Task: estimate the r2SCAN result for Fe on Al's site in CuAl2 (I4/mcm).
Answer: net Bader charge of iron -0.15 e, local magnetic moment on Fe 2.86 μB, V$_{rel}$ -4.0 Å3, d$_{min}$(Fe-Al) 2.56 Å and d$_{min}$(Fe-Cu) 2.62 Å

Task: estimate the r²SCAN+rVV10 result for single Fe atom on defective monolayer h-BN (free-standing, 4-atom vacancy: one N and its three first neighbours) (where it lands).
Answer: Fe Bader charge 1.33 e, Hirshfeld magnetic moment of Fe 2.81 μB, total magnetisation 4 μB, shortest Fe–N interatomic distance 1.75 Å and shortest Fe–B interatomic distance 2.30 Å

Task: estimate the r2SCAN result for the point defect $\mathrm{Fe_{Ru}}$ in AlRu (Pm-3m, cubic).
Answer: net Bader charge of iron -0.15 e, local magnetic moment on Fe 2.77 μB, V$_{rel}$ 0.4 Å3, d$_{min}$(Fe-Al) 2.67 Å and d$_{min}$(Fe-Ru) 2.89 Å

Task: estimate the r²SCAN+rVV10 result for one Fe atom on free-standing pristine monolayer 1H-MoS2 (where it lands).
Answer: Fe Bader charge 0.72 e, Hirshfeld magnetic moment of Fe 2.40 μB, total magnetisation 2 μB, shortest Fe–S interatomic distance 2.15 Å and shortest Fe–Mo interatomic distance 2.52 Å

Q: What does r2SCAN give for vacancy-mediated migration of Fe in TiSi$_2$ (Fddd, orthorhombic) (on Ti's site, paired with a vacancy of Ti, axes a < b < c)?
A: The Bader charge of Fe in the lowest-energy configuration is 0.04 e, the Fe magnetic moment in the lowest-energy configuration is 1.67 μB, the defect relaxation volume in the ground state is -11.2 Å3, the shortest Fe-Si distance in the lowest-energy state is 2.46 Å and the shortest Fe-Ti distance in the lowest-energy state is 3.18 Å.

Q: What does r2SCAN give for substitutional Fe on the In site at the (111) intrinsic stacking fault in InSb (F-43m, cubic) (charge 0)?
A: The QTAIM charge of Fe in the site adjacent to the fault plane is 0.60 e, the d$_{min}$(Fe–X) at the site nearest the fault plane, X = any neighboring atom is 2.652 Å, the Q$_{Bader}$(Fe), far from the fault is 0.60 e, the nearest-neighbor distance of Fe far from the fault is 2.65 Å and the V$_{rel}$ (far from the fault) is -16.7 Å3.

Task: estimate the r²SCAN+rVV10 result for single Fe atom on freestanding monolayer 1H-WS$_2$ with one W and three adjacent S atoms removed from the upper face (where it lands from below).
Answer: Fe Bader charge 0.68 e, Hirshfeld magnetic moment of Fe 2.70 μB, total magnetisation 2 μB, shortest Fe–S interatomic distance 2.22 Å and shortest Fe–W interatomic distance 3.01 Å

Task: estimate the r2SCAN result for interstitial Fe diffusion in NiSi (Pnma, orthorhombic) (axes b < a < c).
Answer: q$_{Bader}$(Fe) at the transition state -0.28 e, Fe magnetic moment at the saddle point 1.83 μB, saddle-point relaxation volume 17.4 Å3, shortest Fe-Si interatomic distance at the saddle point 2.11 Å and shortest Fe-Ni interatomic distance at the saddle point 2.47 Å

Task: estimate the r2SCAN result for substitutional Fe on the Al site at the (111) intrinsic stacking fault in AlP (F-43m, cubic) (charge 0).
Answer: QTAIM charge of Fe in the site adjacent to the fault plane 0.96 e, d$_{min}$(Fe–X) at the site nearest the fault plane, X = any neighboring atom 2.352 Å, Q$_{Bader}$(Fe), far from the fault 0.96 e, nearest-neighbor distance of Fe far from the fault 2.353 Å and V$_{rel}$ (far from the fault) -1.2 Å3